{"formula": "CoGa5Lu", "sg": "P4/mmm", "xc": "r2SCAN", "unit-cell parameter a [angstrom]": 4.147, "cell length c [angstrom]": 6.672, "ρ [g/cm³]": 8.431, "average distance from each atom to its closest neighbor [angstrom]": 2.574, "shortest Ga–neighbor distance in the first coordination shell [angstrom]": 2.434, "longest center-to-vertex distance in the Ga coordination polyhedron [angstrom]": 2.932, "experiment": "a = 4.146, c = 6.708 Å (HoCoGa5 type)"}
{"formula": "C9H3F2NO2S", "sg": "C2/c", "xc": "r²SCAN+D4", "remark": "doubtful", "mh* (harmonic average over directions) [m_0]": 4.589}
{"formula": "C2H6Hg", "sg": "P21/c", "xc": "r²SCAN+D3(BJ)", "remark": "doubtful", "mh* (harmonic average over directions) [m_0]": 1.939}
{"formula": "Al3Co2Cu", "sg": "I4/mmm", "xc": "PBEsol", "density of states N(E) averaged over approximately EF ± 0.4 eV [states/eV per atom]": 0.506}
{"formula": "Ca2CrRh3", "sg": "R-3m", "xc": "PBEsol+DMFT", "max. long-lived d moment (PM state) [μ_B]": 3.537, "largest unscreened (instantaneous) d-shell local moment [μ_B]": 3.772}
{"formula": "FH4Na5", "sg": "R-3m", "case": "+1% biaxial strain in (0001), no Poisson relaxation", "xc": "r2SCAN", "calculated Eg^dir [eV]": 4.915}
{"formula": "Ba2O5Zr2", "sg": "P4/mmm", "xc": "SevenNet-0 (machine-learned potential)", "c44 [GPa]": 43.69, "Poisson's ratio (Hill)": 0.282, "polycrystalline longitudinal elastic wave velocity vl [km/s]": 5.748, "polycrystalline transverse sound velocity [km/s]": 3.166, "θD from elastic constants [K]": 408.9}
{"formula": "Ba2SeH2", "sg": "I4/mmm", "xc": "PET-MAD-S 1.6 (machine-learned potential)", "E_f [eV/atom]": -1.3}
{"formula": "Cu2MnZn", "sg": "P4/mmm", "case": "(001)-plane biaxial strain: -0.5%", "xc": "BEEF-vdW", "density of states N(E) averaged over approximately EF ± 0.4 eV [states/eV per atom]": 0.630, "maximum atom-resolved spin moment [μ_B]": 3.186}
{"formula": "C8O4Se2", "sg": "Pnnm", "case": "P = 0.5 GPa", "xc": "revM11", "calculated energy band gap [eV]": 7.1}
{"formula": "Hf2O9Pb3Sn", "sg": "P4/mmm", "case": "P = 1.5 GPa", "xc": "r2SCAN", "remark": "doubtful", "mh* (harmonic average over directions) [m_0]": 1.672}
{"formula": "CaInPtSn", "sg": "Cmc21", "case": "P = 2 GPa", "xc": "r2SCAN", "B0 [GPa]": 87}
{"formula": "Hf11Ru", "sg": "Immm", "case": "(010)-plane biaxial strain: -3.6%", "xc": "MACE-MPA-0 (machine-learned potential)", "cell volume per atom [A^3/atom]": 21}
{"formula": "MnTiCl6", "sg": "R-3", "xc": "MS2", "magnetic moment per atom [μB/atom]": 0.6}
{"formula": "Cd3SSe3TeZn2", "sg": "Cm", "xc": "BEEF-vdW", "mh* (harmonic average over directions) [m_0]": 0.525}
{"formula": "D019 Ti3In", "sg": "P63/mmc", "xc": "r2SCAN", "unit-cell parameter a [angstrom]": 5.903, "cell length c [angstrom]": 4.774, "ρ [g/cm³]": 5.958, "average distance from each atom to its closest neighbor [angstrom]": 2.929, "experiment": "a = 5.92 Å (D0_19 (Ni3Sn type), 298 K, X-ray diffraction)"}